DFT results

Q: What does ωB97X-D3(BJ) give for gaseous NbHEt4⁺ (doublet, rearranged, cation of: tetraethylhydridoniobium)?
A: The zero-point energy is 7.384 eV.

Task: estimate the ωB97X-D3(BJ) result for gaseous W(CO)4(PMe3)⁺ (doublet, cation of: tetracarbonyl(trimethylphosphine)tungsten).
Answer: zero-point energy 4.029 eV

Q: What does ωB97X-D3(BJ) give for gaseous YCl3(PMe3)⁻ (doublet, anion of: trichloro(trimethylphosphine)yttrium)?
A: The zero-point energy is 3.202 eV.